Task: estimate the r2SCAN+rVV10 result for orthorhombic CsKCu₂I₄ in I222, #23.
Answer: mean Bader effective charge QB of Cs 0.80 e, mean Bader effective charge QB of K 0.84 e, mean Bader effective charge QB of Cu 0.30 e and mean Bader effective charge QB of I -0.56 e

Task: estimate the r²SCAN result for Sr2PbV2O8 in R3m.
Answer: mean Bader effective charge QB of Sr 1.68 e, mean Bader effective charge QB of Pb 1.49 e, mean Bader effective charge QB of V 2.23 e and mean Bader effective charge QB of O -1.16 e

Task: estimate the r²SCAN result for Ni2HfGe in Cmcm.
Answer: mean Bader effective charge QB of Ni -0.58 e, mean Bader effective charge QB of Hf 1.70 e and mean Bader effective charge QB of Ge -0.53 e

Task: estimate the r²SCAN result for tetragonal Ba₃Ta₂N₅F₂ in I4/mmm, #139.
Answer: mean Bader effective charge QB of Ba 1.51 e, mean Bader effective charge QB of Ta 2.56 e, mean Bader effective charge QB of N -1.58 e and mean Bader effective charge QB of F -0.88 e

Task: estimate the r²SCAN result for rhombohedral Ti₃IrS₆ in R-3, #148.
Answer: mean Bader effective charge QB of Ti 1.72 e, mean Bader effective charge QB of Ir 0.51 e and mean Bader effective charge QB of S -0.94 e

Task: estimate the r²SCAN result for Na5Au3 in I4/mcm.
Answer: mean Bader effective charge QB of Na 0.77 e and mean Bader effective charge QB of Au -1.29 e

Task: estimate the r²SCAN result for Pb2YSbO6 in C2/c.
Answer: mean Bader effective charge QB of Pb 1.37 e, mean Bader effective charge QB of Y 2.25 e, mean Bader effective charge QB of Sb 3.06 e and mean Bader effective charge QB of O -1.34 e

Q: What does r²SCAN give for orthorhombic GdAcO₃ in Pnma, #62?
A: The mean Bader effective charge QB of Gd is 2.10 e, the mean Bader effective charge QB of Ac is 2.23 e and the mean Bader effective charge QB of O is -1.44 e.

Task: estimate the r²SCAN result for cubic MoGe in P2₁3, #198.
Answer: mean Bader effective charge QB of Mo 0.40 e and mean Bader effective charge QB of Ge -0.40 e

Q: What does r²SCAN give for monoclinic Zr₆C₃O₂N in C2/m, #12?
A: The mean Bader effective charge QB of Zr is 1.93 e, the mean Bader effective charge QB of C is -2.21 e, the mean Bader effective charge QB of O is -1.51 e and the mean Bader effective charge QB of N is -1.95 e.

Task: estimate the r2SCAN+U result for tetragonal Mg₆NiCoO₈ in P4/mmm, #123.
Answer: mean Bader effective charge QB of Mg 1.75 e, mean Bader effective charge QB of Ni 1.26 e, mean Bader effective charge QB of Co 1.33 e and mean Bader effective charge QB of O -1.63 e

Task: estimate the r²SCAN result for cubic NiMn₂Te₄ in Fd-3m, #227.
Answer: mean Bader effective charge QB of Ni 0.17 e, mean Bader effective charge QB of Mn 0.91 e and mean Bader effective charge QB of Te -0.50 e

Task: estimate the r²SCAN result for monoclinic Ca₈In₂Sn in C2/m, #12.
Answer: mean Bader effective charge QB of Ca 1.18 e, mean Bader effective charge QB of In -3.20 e and mean Bader effective charge QB of Sn -3.07 e

Q: What does r2SCAN+rVV10 give for C20H24Cl2N8Ru in I4?
A: The mean Bader effective charge QB of Ru is 1.21 e, the mean Bader effective charge QB of C is 0.43 e, the mean Bader effective charge QB of N is -1.29 e, the mean Bader effective charge QB of H is 0.08 e and the mean Bader effective charge QB of Cl is -0.63 e.

Q: What does r²SCAN give for tetragonal CaHfNi₂ in P4/mmm, #123?
A: The mean Bader effective charge QB of Ca is 1.26 e, the mean Bader effective charge QB of Hf is 1.43 e and the mean Bader effective charge QB of Ni is -1.35 e.

Task: estimate the r2SCAN+rVV10 result for monoclinic RbAuSe₂S in C2/c, #15.
Answer: mean Bader effective charge QB of Rb 0.84 e, mean Bader effective charge QB of Au -0.08 e, mean Bader effective charge QB of Se -0.18 e and mean Bader effective charge QB of S -0.40 e

Q: What does r²SCAN give for orthorhombic La₃AuGe₂ in Pnma, #62?
A: The mean Bader effective charge QB of La is 1.34 e, the mean Bader effective charge QB of Au is -1.23 e and the mean Bader effective charge QB of Ge is -1.39 e.

Q: What does r²SCAN give for rhombohedral LaCu₂Ga in R-3m, #166?
A: The mean Bader effective charge QB of La is 1.41 e, the mean Bader effective charge QB of Cu is -0.53 e and the mean Bader effective charge QB of Ga is -0.34 e.

Task: estimate the r²SCAN result for tetragonal Y₂ScMg₃ in P4/mmm, #123.
Answer: mean Bader effective charge QB of Y 1.00 e, mean Bader effective charge QB of Sc 0.88 e and mean Bader effective charge QB of Mg -0.96 e

Task: estimate the r2SCAN+rVV10 result for dry ice (carbon dioxide).
Answer: mean Bader effective charge QB of C 2.39 e and mean Bader effective charge QB of O -1.20 e

Q: What does r²SCAN give for rhombohedral Sc₈Ge₃SiTe₄ in R-3m, #166?
A: The mean Bader effective charge QB of Sc is 1.60 e, the mean Bader effective charge QB of Ge is -1.90 e, the mean Bader effective charge QB of Si is -1.93 e and the mean Bader effective charge QB of Te is -1.30 e.

Q: What does r2SCAN+rVV10 give for Rb4RhSbBr12 in P4/mmm?
A: The mean Bader effective charge QB of Rb is 0.86 e, the mean Bader effective charge QB of Rh is 0.75 e, the mean Bader effective charge QB of Sb is 1.76 e and the mean Bader effective charge QB of Br is -0.50 e.

Task: estimate the r²SCAN result for orthorhombic Na₅IO₄Cl₂ in Amm2, #38.
Answer: mean Bader effective charge QB of Na 0.88 e, mean Bader effective charge QB of I 2.54 e, mean Bader effective charge QB of Cl -0.88 e and mean Bader effective charge QB of O -1.29 e

Q: What does r2SCAN+rVV10 give for Ba10Sn5Te14S6 in Pm?
A: The mean Bader effective charge QB of Ba is 1.46 e, the mean Bader effective charge QB of Sn is 1.02 e, the mean Bader effective charge QB of Te is -0.92 e and the mean Bader effective charge QB of S is -1.15 e.

Q: What does r²SCAN give for tetragonal Ti₆In₂N in I4/mmm, #139?
A: The mean Bader effective charge QB of Ti is 0.86 e, the mean Bader effective charge QB of In is -1.58 e and the mean Bader effective charge QB of N is -2.01 e.

Task: estimate the r2SCAN+rVV10 result for monoclinic CsNa₂Te₂ in P2₁/m, #11.
Answer: mean Bader effective charge QB of Cs 0.74 e, mean Bader effective charge QB of Na 0.82 e and mean Bader effective charge QB of Te -1.19 e

Q: What does r²SCAN give for orthorhombic HfZrCo₂Zn in Imm2, #44?
A: The mean Bader effective charge QB of Hf is 1.39 e, the mean Bader effective charge QB of Zr is 1.41 e, the mean Bader effective charge QB of Co is -1.21 e and the mean Bader effective charge QB of Zn is -0.39 e.

Task: estimate the r²SCAN result for trigonal Cs₃SrPb₂F₉ in P-3m1, #164.
Answer: mean Bader effective charge QB of Cs 0.92 e, mean Bader effective charge QB of Sr 1.69 e, mean Bader effective charge QB of Pb 1.58 e and mean Bader effective charge QB of F -0.84 e

Task: estimate the r2SCAN+rVV10 result for rhombohedral Ba₄Pt₂I in R-3m, #166.
Answer: mean Bader effective charge QB of Ba 1.06 e, mean Bader effective charge QB of Pt -1.70 e and mean Bader effective charge QB of I -0.83 e

Task: estimate the r²SCAN result for orthorhombic ruthenium monosilicide (RuSi) in Pnma, #62.
Answer: mean Bader effective charge QB of Ru -0.65 e and mean Bader effective charge QB of Si 0.65 e

Task: estimate the r2SCAN+rVV10 result for PaS2I in Pmmn.
Answer: mean Bader effective charge QB of Pa 2.29 e, mean Bader effective charge QB of S -0.97 e and mean Bader effective charge QB of I -0.36 e

Task: estimate the r²SCAN result for rhombohedral SrAg₄Sb₂ in R-3m, #166.
Answer: mean Bader effective charge QB of Sr 1.42 e, mean Bader effective charge QB of Ag -0.04 e and mean Bader effective charge QB of Sb -0.64 e